Calculated properties

dysprosium manganese germanide DyMn6Ge6 (P6/mmm, hexagonal), (0001)-oriented surface, slab: large by RPBE → adsorption energy of H by RPBE -0.70 eV, adsorption energy of N by RPBE -0.72 eV, adsorption energy of H less that of N by RPBE 0.013 eV
NaPt2Se3 (P-3m1) by r2SCAN+rVV10 → elongation of the equilibrium shape 1, flatness of the equilibrium shape 3.38, share of the equilibrium shape on its main form of face 59 %, mean surface energy of the equilibrium shape 0.558 J/m², formation energy of a 5 nm particle -0.512 eV per atom, sphericity of the equilibrium shape 0.73
barium gallium aluminum sulfide BaGaAlS4 (P4/nbm, tetragonal) by r2SCAN+rVV10 → energy of the cheapest swap of two unlike atoms -0.06 eV
InSiS3 (R-3, rhombohedral) by derived from a search for surface states (r2SCAN+rVV10) → share of the crystal's semilocal gap that the face keeps 100 %